| Crystal | Case | Method | Remark | Result |
|---|---|---|---|---|
| gaseous YH | name: yttrium monohydride | G0W0@ωB97X-D3(BJ)//ωB97X-D3(BJ) | not checked against measurements | binding energy of occupied level 1 counted down from the HOMO, degenerate levels counted once 6.2 eV; binding energy of occupied level 2 counted down from the HOMO, degenerate levels counted once 10.0 eV; binding energy of occupied level 3 counted down from the HOMO, degenerate levels counted once 33.8 eV |
| oxidation of the Si–Si bond in the silicon cluster model Si(SiH3)(OH)2-SiH3 by HO2⁻ in aqueous solution | without extra explicit H₂O, c(etchant) = 1 mol/L, stepwise oxidation route | ωB97M-V/SMD//B3LYP-D4 | this method missed its lab check; with so few waters the barrier may be far off | ΔG‡ component at 25 °C from the electronic energy in vacuum 7.0 kJ/mol; ΔΔG‡_solv (continuum model, 25 °C) 11.4 kJ/mol; ΔZPVE term in ΔG‡ (25 °C) 1.5 kJ/mol; thermal enthalpy contribution to the Gibbs free energy of activation at 25 °C -2.9 kJ/mol; activation entropy term −TΔS‡ at 25 °C 7.9 kJ/mol |
| 4H-SiC(000-1), with one F on each top C atom | etch step (*Si)3CF + F(g) → (*Si)2CF2 + *Si• (F• breaking the C-Si back bond, from the C side), 0.98 nm² cell | RPBE//r2SCAN+rVV10 | not checked against measurements; on the hexagonally stacked one of this polytype's two terraces | E_ads of the reactant prior to reaction (more negative = stronger binding) -0.12 eV |
| A-lanthanum oxide | vacancy-nitrogen pair (V(La)–N(O)), charge +1, at a 4-fold site of O, C1 symmetry, local vibrational mode: the 2nd highest of 3, an asymmetric O-N-O stretch | RPBE at r2SCAN's lattice | its lab check passed, but had no case like this | harmonic vibrational frequency 786 1/cm |
| •Ga≡N3 defect near the interface of SiO2 on polar-face Al0.25Ga0.75N | 0.6 Å into the Al0.25Ga0.75N from interface 1, the metal face, (0001), of Al0.25Ga0.75N against SiO2, total charge 0, reaction: among the atoms of Ga• + H2O, a step that breaks Ga-O and O-H and forms Al-O, Ga-H, Ga-O and Ga-O | LC-ωPBE | one path at one site in one model; an end point may not be fully relaxed; may include a change elsewhere in the stack; the end is hardly a minimum; the products have a lower arrangement; not checked against measurements | E_FS relative to neutral DB + H2O(g) 0.46 eV |
| Al(N(CH3)2)3 adsorbed on Al-terminated Ni2Al3(10-11) | - | detailed balance with unit sticking on rev-vdW-DF2 | this method missed its lab check on binding energies | desorption rate constant at 200 °C, log10(k/s⁻¹) -13.7; desorption rate constant at 300 °C, log10(k/s⁻¹) -8.0; desorption rate constant at 400 °C, log10(k/s⁻¹) -4.0 |
| polar o-Hf0.5Zr0.5O2 with 12.5% of the cations replaced by Ti | (001) thin film under 0% biaxial strain, one quasirandom Hf14Zr14Ti4O64 supercell | r2SCAN+rVV10 | - | average anion off-centering along the polar direction, relative to the fluorite sites 0.274 Å |
| splitting of surface-bound N2H4 into surface-bound NH2NH and H on the ruthenium (10-15) surface already carrying 1.8 cyclopentadienyl ligands per square nanometer | surface cell area 1.69 nm² | rev-vdW-DF2 | - | N-H separation at the saddle point for the dissociating bond 1.49 Å; abs(ν_imag) at the TS, rigid slab 1161 1/cm; net atomic Bader charges summed over the adsorbate in the transition state -0.19 e; ΔZPE‡ (forward) -0.25 eV |
| amorphous In-Ga-O with In:Ga = 3:1 | O atom (bonded to 3 In and 1 Ga; 3.59 Å from the defect) at interstitial H (charge +1; as a hydroxyl; nearest metals In at 2.4 Å, In at 2.6 Å, In at 2.6 Å, In at 2.8 Å and In at 2.9 Å) | DFT (r2SCAN) | such values missed their lab check; a learned potential made the glass | ¹⁷O QCC (C_Q) 1.59 MHz; asymmetry parameter of the nuclear quadrupole interaction 0.73 |
| amorphous SiO2 on amorphous InGaZnO4 | O atom (bonded to 2 O at 1.40 to 1.41 Å with an angle of 107°; bonded to the added O; 6.2 Å into the amorphous InGaZnO4 from the other interface) at interstitial O (charge +2; 6.2 Å into the amorphous InGaZnO4 from the interface) in a stack | PBEsol ΔSCF on HSE06 geometries | atoms' shifts narrowly missed their lab check; one small model of the interface; includes a wider rearrangement of the stack; an unsure alignment; atoms move off their sites | ΔE_B(O 1s) referenced to the average line position inside the a-InGaZnO4 layer without the defect 4.70 eV; initial-state contribution to the O 1s core-level shift relative to the mean line position inside defect-free amorphous InGaZnO4 4.22 eV; screening contribution to the O 1s binding-energy shift with respect to the average inside the a-InGaZnO4 without the defect 0.48 eV |
| the reaction CH* → C* + H* on Si/Ti-terminated Ti5Si3(0001) | - | harmonic transition-state theory on r2SCAN+rVV10//rev-vdW-DF2 | the same calculation in rev-vdW-DF2 missed its lab check on barriers; run without spin, with rev-vdW-DF2's change with spin added; the program warned about an electronic state; an adsorbed atom has sunk below the surface | log10 k_b (s⁻¹ per site, unit coverages) at 300 °C -22.3 |
| amorphous In-Ga-Zn oxide (In:Ga:Zn = 1:2:1) | O atom (bonded to 3 Ga; 2.48 Å from the defect) at an O vacancy holding one H (charge +1; as H on metal; the missing O was bonded to 1 In, 1 Ga and 1 Zn; nearest metals Ga at 1.8 Å, Zn at 2.3 Å, In at 2.6 Å, Ga at 3.2 Å and Zn at 3.3 Å) | DFT (r2SCAN) | not checked against measurements; a learned potential made the glass; without the cell's charged background, about 0.2 eV higher per unit of positive charge; with the core hole its sign may differ | initial-state O 1s binding energy relative to the average for oxygen in the defect-free film 0.76 eV; O 1s binding energy shift in the initial-state approximation, relative to the same atom without the defect 0.07 eV |